Simulation summary

crystal, space group, system, lab value, theory, remark, electron band mass [m_0]
HgBr, I4/mmm, +1.12% shear strain between [110] and [001], -, rev-vdW-DF2, -, 0.32
Pb2HfTiSe6, Pmm2, -, -, PBEsol+U, doubtful: it relaxed to a cell whose proportions differ from the given one's by over 8%, 0.45
yttrium gallium nitride YGa4N5, R-3m, -, -, DFT-PBE, -, 0.23
ordered K0.5Li0.5BiO3, R3, using the KLiNb2O6 cell parameters, -, DFT-PBE, -, 0.61
Y2GeSiO7, Pm, -, -, DFT-PBEsol, -, 0.49
Ta2NbPO10, Pm, -, -, DFT-PBE, doubtful, 0.91
CsRb3Se6, Cm, -, -, DFT (LDA), -, 0.52
MoSeTe, P63mc, -, -, PBE+D3(BJ), -, 0.49
lead chloride (PbCl2), P42/mnm, -, -, DFT (LDA), -, 0.59
ordered K0.5Li0.5Ta0.5Nb0.5O3, R3, -, -, PW91, -, 0.73
14H-silicon carbide, -, (0001) plane strained biaxially by -1.2%, unstrained SiC (phase not stated): electron mass 0.6 m_e, DFT-PBE, -, 0.48
GaAl3N4, Cm, -, -, DFT-PBEsol, -, 0.27
ordered ZnSn0.5Si0.25Ge0.25N2, P1, (001) plane strained biaxially by -1%, -, PW91, -, 0.16
YAlGaN3, P3m1, on the lattice of YScGaN3, -, DFT-PBE, -, 0.38
KI, Pm-3m, +2.4% biaxial strain in the (110) plane, "unstrained KI (NaCl structure, Fm-3m): electron mass 0.398 m_e (band mass, not polaron mass)", DFT-PBE, -, 0.30
silver thorium copper sulfide AgThCuS3, Cmcm, -, -, DFT-PBEsol, -, 1.03